Computed values

Formula, Space group, Method, Remark, Result
Ca4MgSe5, "R-3m, no. 166", GW (G0W0 from r2SCAN), -, calculated minimum direct band gap 4.70 eV; QP weight at the VBM 0.79; CBM quasiparticle weight Z 0.81; calculated fundamental gap including spin–orbit effects 3.90 eV; calculated lowest direct bandgap including spin-orbit interaction 4.59 eV
Nd2OsO5, I4/m, r²SCAN, 4f levels left out, calculated minimum direct band gap 0.98 eV; calculated fundamental gap including spin–orbit effects 0.82 eV
RbTl2TcBr8, "P2/m, no. 10", r2SCAN+rVV10, -, calculated minimum direct band gap 0.08 eV; calculated fundamental gap including spin–orbit effects 0.08 eV
Cs4TlBr5, "I4, no. 79", r2SCAN+rVV10, -, calculated minimum direct band gap 4.23 eV; calculated fundamental gap including spin–orbit effects 3.83 eV
Na2AgCuBr6, P1, HSE, -, calculated minimum direct band gap 0.56 eV
GaAl(BO3)2, "R-3, no. 148", HSE, -, calculated minimum direct band gap 7.06 eV; calculated fundamental gap including spin–orbit effects 7.05 eV
K2BaPbF8, "P2/m, no. 10", HSE, -, calculated minimum direct band gap 4.04 eV; calculated fundamental gap including spin–orbit effects 4.04 eV; calculated lowest direct bandgap including spin-orbit interaction 4.04 eV
PdSbF6, "Fm-3m, no. 225", HSE, -, calculated minimum direct band gap 0.08 eV
CsYMgCl6, "P312, no. 149", r2SCAN+rVV10, -, calculated minimum direct band gap 5.84 eV
KAlCr2O8, "P-3m1, no. 164", HSE, -, calculated minimum direct band gap 3.64 eV; calculated fundamental gap including spin–orbit effects 3.64 eV
SrPaNbO6, "P-31c, no. 163", HSE, -, calculated minimum direct band gap 5.09 eV; calculated fundamental gap including spin–orbit effects 4.74 eV; calculated lowest direct bandgap including spin-orbit interaction 4.82 eV
CaSn2F6, "C2/c, no. 15", HSE, -, calculated minimum direct band gap 4.56 eV; calculated fundamental gap including spin–orbit effects 4.48 eV; calculated lowest direct bandgap including spin-orbit interaction 4.55 eV